Computed values

WS<sub>2</sub>O (space group P6/mmm); DFT-PBEsol (remark: doubtful: the cell and its end members may not have kept one structure); formation energy referenced to the P6/mmm phases of WO<sub>3</sub> and WS<sub>3</sub> 1.515 meV per atom